## BeN6O14 (space group Fdd2)
r²SCAN + SOC results
spin splitting ΔE_VB: 0.00 meV
spin splitting Δ_CB: 0.00 meV

## Ag3Hf2F14 (space group P-1)
r2SCAN meta-GGA results
elastic stiffness C11: 42.1 GPa
elastic stiffness C12: 29.7 GPa
elastic stiffness C13: 28.7 GPa
elastic stiffness C22: 67.0 GPa
elastic stiffness C23: 32.6 GPa
elastic stiffness C33: 81.3 GPa

## Cs2NaInH6 (space group Fm-3m)
r2SCAN meta-GGA results
Pugh's ductility index (B/G): 1.38
P-wave velocity V_P: 3.43 km s⁻¹
transverse sound velocity: 2.08 km s⁻¹
mean sound speed: 2.30 km s⁻¹
θ_Debye: 265 K
minimum lattice thermal conductivity: 0.63 W/m-K

## C18H20CuN6O10 (space group P-1)
HSE06 hybrid DFT results
calculated smallest direct gap: 3.62 eV

## Ba3La3YTe8 (space group R-3m)
r²SCAN+rVV10 results
number of electrons in occupied 5p states per Ba atom: 6.0
occupied Ba 5p band center relative to the Fermi level: -14.57 eV
number of electrons in occupied 5d states per La atom: 2.0
number of electrons in occupied 4f states per La atom: 0.2
occupied La 4f band center relative to the Fermi level: -2.76 eV
number of electrons in occupied 4d states per Y atom: 1.8

## ordered Ba0.5Sr0.125Ca0.375 (space group Pmn2_1)
r2SCAN meta-GGA results
remark: metallic, and in good metals electrons carry most of the heat
Pugh's ductility index (B/G): 1.53
P-wave velocity V_P: 2.73 km s⁻¹
transverse sound velocity: 1.61 km s⁻¹
mean sound speed: 1.79 km s⁻¹
θ_Debye: 139 K
minimum lattice thermal conductivity: 0.23 W/m-K

## C10H13NaO9 (space group P-1)
r²SCAN+rVV10 results
elastic stiffness C44: 1.2 GPa
elastic stiffness C55: 11.1 GPa
elastic stiffness C66: 15.5 GPa
elastic stiffness C14: 0.5 GPa
elastic stiffness C15: 3.2 GPa
elastic stiffness C16: -11.5 GPa

## NaLi6TaO6 (space group R-3m)
r2SCAN meta-GGA results
m_n* parallel to the (001) plane: 0.60 m_e
electron effective mass along [001]: 1.6 m_e

## Cr2TiTe4 (space group Cm)
r2SCAN meta-GGA results
average atomic basin volume of chromium from Bader analysis: 13.0 Å³
average atomic basin volume of titanium from Bader analysis: 11.7 Å³
average atomic basin volume of tellurium from Bader analysis: 34.9 Å³

## Sc5ZrAu4 (space group P4/mmm)
r2SCAN meta-GGA results
modulus of elasticity in shear: 41.2 GPa
elastic modulus (E): 109 GPa
Poisson's coefficient ν: 0.32
density: 9.05 g/cm^3
bulk modulus under hydrostatic loading: 99.6 GPa
universal anisotropy factor A_U: 0.37

## Sc2As (space group P4/nmm)
r2SCAN meta-GGA results
compression modulus: 89 GPa

## Ba2AuGaN (space group P21/m)
r²SCAN+rVV10 results
N_5d(E_F) of Ba in states/(eV·Ba atom): 0.41
N_5d(E_F) of Au in states/(eV·Au atom): 0.049
N_4s(E_F) of Ga in states/(eV·Ga atom): 0.068
N_4p(E_F) of Ga in states/(eV·Ga atom): 0.39
N_2p(E_F) of N in states/(eV·N atom): 0.24

## Dy2Fe12P7 (space group Pm)
r2SCAN meta-GGA results
compression modulus: 125 GPa

## K3Sr(CO3)(PO4) (space group P2_1/m)
HSE06 hybrid DFT results
calculated energy band gap: 5.95 eV

## ScHf (space group P-6m2)
r2SCAN meta-GGA results
N_3d(E_F) of Sc in states/(eV·Sc atom): 0.89
N_5d(E_F) of Hf in states/(eV·Hf atom): 1.03

## Sc4Pd2ZnGa (space group R-3m)
r2SCAN meta-GGA results
plasma frequency ω_p: 5.02 eV
rms band velocity at the Fermi level: 5.53 ×10⁵ m/s
product of resistivity and mean free path: 11.0 ×10⁻¹⁶ Ω m²
lowest Drude plasma frequency: 5.00 eV
Drude plasma energy (maximum over directions): 5.03 eV
best-axis ρλ: 11.0 ×10⁻¹⁶ Ω m²